DFT results

HfTaSi, thin film exposing the (001) face, about 7 Å thick, orientation given in the ordered crystal's axes, with zirconium in place of the outermost hafnium by DFT-LDA → density of electronic states g(E) within roughly 0.2 eV on either side of the Fermi level 0.682 states/eV per atom
FeAl₆Si₂ in P6̄2m by PBEsol+SOC → density of electronic states g(E) within roughly 0.2 eV on either side of the Fermi level 0.320 states/eV per atom
YCoSn (100) in Pnma, 10.8 Å thin film by DFT (PBEsol) → density of electronic states g(E) within roughly 0.2 eV on either side of the Fermi level 0.754 states/eV per atom
Pt₂NiAg, thin film exposing the (112̄0) face, thickness ≈ 8 Å, Au substituted for the outermost Ag by r2SCAN meta-GGA → density of electronic states g(E) within roughly 0.2 eV on either side of the Fermi level 0.688 states/eV per atom, spin polarization near the Fermi level -49.94 %, highest spin magnetic moment among all atomic sites 1.144 Bohr magnetons
Ti₂WSi₂ in P4/mbm by DFT-LDA → density of electronic states g(E) within roughly 0.2 eV on either side of the Fermi level 0.413 states/eV per atom
TiPSe, (001) film, about 12 Å thick (on the ordered crystal's own axes) by SOGGA → density of electronic states g(E) within roughly 0.2 eV on either side of the Fermi level 0.455 states/eV per atom
LaYZn₂In₂ (112̄0) in P3̄m1, 7.0 Å thin film by r2SCAN+rVV10+SOC → density of electronic states g(E) within roughly 0.2 eV on either side of the Fermi level 0.898 states/eV per atom
WRhNi₆ (100) in I4/mmm, 9.1 Å thin film by DFT-LDA → density of electronic states g(E) within roughly 0.2 eV on either side of the Fermi level 1.273 states/eV per atom, spin polarization near the Fermi level -1.58 %, highest spin magnetic moment among all atomic sites 0.019 Bohr magnetons
Fe₄Pd₃Ni (010) in C2/m, 4.1 Å thin film by HSE06 hybrid DFT → density of electronic states g(E) within roughly 0.2 eV on either side of the Fermi level 0.213 states/eV per atom, spin polarization near the Fermi level -4.39 %, highest spin magnetic moment among all atomic sites 3.489 Bohr magnetons
Cu3Au-type Pt₃In (311), 7.2 Å thin film by DFT (PBEsol) → density of electronic states g(E) within roughly 0.2 eV on either side of the Fermi level 0.837 states/eV per atom
La₃Si₂C₂ (100) in I4/mmm, 5.7 Å thin film by DFT-LDA → density of electronic states g(E) within roughly 0.2 eV on either side of the Fermi level 0.773 states/eV per atom
RhNi₃Si₂ (010) in Pmc2₁, 6.9 Å thin film by DFT (PBEsol) → density of electronic states g(E) within roughly 0.2 eV on either side of the Fermi level 0.413 states/eV per atom
MgZrAg in P4/nmm by HSE06 hybrid DFT → density of electronic states g(E) within roughly 0.2 eV on either side of the Fermi level 0.266 states/eV per atom
Pd₂Ni in I4/mmm by DFT-LDA → density of electronic states g(E) within roughly 0.2 eV on either side of the Fermi level 1.654 states/eV per atom, Fermi velocity averaged over the Fermi surface 2.697 10⁵ m/s, spin polarization near the Fermi level -65.63 %, highest spin magnetic moment among all atomic sites 0.852 Bohr magnetons
TaPt₂S₂Se₄ in Cm, 2D sheet, thickness of 2 layers by v2-sregTM → density of electronic states g(E) within roughly 0.2 eV on either side of the Fermi level 0.446 states/eV per atom
Hf₆FeNi in I4/mmm by DFT (PBEsol) → density of electronic states g(E) within roughly 0.2 eV on either side of the Fermi level 1.014 states/eV per atom, modulus of rigidity (Hill average) 55.68 GPa, Young's modulus (Voigt–Reuss–Hill average) 146.5 GPa, elastic stiffness coefficient c11 204.4 GPa, elastic stiffness coefficient c12 107.5 GPa, elastic stiffness coefficient c13 97.87 GPa
Ni₃Ga₂Al (110) in P4/mmm, 8.1 Å thin film by r2SCAN+rVV10 → density of electronic states g(E) within roughly 0.2 eV on either side of the Fermi level 0.494 states/eV per atom
MgCo2B2 in I4/mmm by r2SCAN meta-GGA → density of electronic states g(E) within roughly 0.2 eV on either side of the Fermi level 0.228 states/eV per atom
hcp barium metal (0001), 10.7 Å thin film by r2SCAN+D3(BJ) → density of electronic states g(E) within roughly 0.2 eV on either side of the Fermi level 2.073 states/eV per atom
ZrTaCSn in P-3m1, (11-20) surface, 8.2 Å film by r2SCAN+D3(BJ) → density of electronic states g(E) within roughly 0.2 eV on either side of the Fermi level 0.449 states/eV per atom
CoNi2Cu in P4/mmm by r2SCAN meta-GGA → density of electronic states g(E) within roughly 0.2 eV on either side of the Fermi level 0.711 states/eV per atom, Fermi velocity averaged over the Fermi surface 3.994 10⁵ m/s, spin polarization near the Fermi level -61.12 %, modulus of rigidity (Hill average) 85.45 GPa, Young's modulus (Voigt–Reuss–Hill average) 224.3 GPa, elastic stiffness coefficient c11 351.4 GPa
Sc₂InS (112̄0) in R3̄m, 3.5 Å thin film by DFT (PBEsol) → density of electronic states g(E) within roughly 0.2 eV on either side of the Fermi level 1.170 states/eV per atom
Ti₄FeRh (110) in P4/mmm, 4.2 Å thin film by HSE12+SOC (remark: doubtful) → density of electronic states g(E) within roughly 0.2 eV on either side of the Fermi level 0.479 states/eV per atom
LaCu₂P₂ (100) in I4/mmm, 3.9 Å thin film by MVS → density of electronic states g(E) within roughly 0.2 eV on either side of the Fermi level 0.380 states/eV per atom